DFT results

Calculations on rhombohedral SrCo3 (R-3m) with r2SCAN meta-GGA yield a ρ_calc of 5.734 g/cc, an average nearest-neighbor distance of 2.504 Å, a length of lattice vector a of 4.056 Å, a c-axis lattice parameter of 16.13 Å and an avg. NN distance at the Co site (6 neighbors) of 2.370 Å.